Computed values

We ran hybrid DFT (HSE06) on the complex formed by a vacant O site and Y incorporated on the Hf sublattice in zircon-type hafnium silicate (lowest-energy configuration for each charge state) (remark: the pair may not be bound; the supercell may bias an open shell's anisotropy; not checked against measurements) and found that its rate of change of the formation energy with equibiaxial tensile strain in (001), charge -2, Fermi level at the top of the valence band is -75 meV/%, its dE_f/dε for uniaxial stress ∥ [100] (ε > 0 in tension, q = -2, EF = E_VBM, min. over orientations) is -73 meV/% and its strain coefficient of the formation energy (tension positive) for uniaxial loading along [100] with free lateral relaxation, most positive over orientations, charge -2, Fermi level at EV is 2 meV/%. We ran HSEsol on the complex formed by Y incorporated on the Hf sublattice and Nb incorporated on the Hf sublattice in baddeleyite-type hafnium oxide (lowest-energy configuration for each charge state) (remark: the supercell may bias an open shell's anisotropy; not checked against measurements) and found that its rate of change of the formation energy with equibiaxial tensile strain in (001), charge +1, Fermi level at the top of the valence band is -53 meV/% and its dE^f/dε under [100] uniaxial tension, charge state +1, EF = EV is 2 meV/%. When the complex formed by H in an interstitial position and Hf incorporated on the Al sublattice in θ-alumina (space group C2/m) (lowest-energy configuration for each charge state) is calculated with DD-r2SCAN (remark: the supercell may bias an open shell's anisotropy; not checked against measurements), the rate of change of the formation energy with equibiaxial tensile strain in (001), charge -1, Fermi level at the top of the valence band is -287 meV/% and the dE^f/dε under [100] uniaxial tension, charge state -1, EF = EV is -60 meV/%. When the complex formed by Ti incorporated on the Zr sublattice and F incorporated on the O sublattice in monoclinic zirconia (lowest-energy configuration for each charge state) is calculated with hybrid DFT (HSE06) (remark: the supercell may bias an open shell's anisotropy; not checked against measurements), the rate of change of the formation energy with equibiaxial tensile strain in (001), charge -1, Fermi level at the top of the valence band is -61 meV/% and the dE^f/dε under [100] uniaxial tension, charge state -1, EF = EV is -48 meV/%. When the complex formed by H in an interstitial position and Be incorporated on the Ga sublattice in monoclinic gallium oxide (lowest-energy configuration for each charge state) is calculated with DFT (r2SCAN) (remark: the supercell may bias an open shell's anisotropy; not checked against measurements), the rate of change of the formation energy with equibiaxial tensile strain in (001), charge +1, Fermi level at the top of the valence band is 29 meV/% and the dE^f/dε under [100] uniaxial tension, charge state +1, EF = EV is -33 meV/%.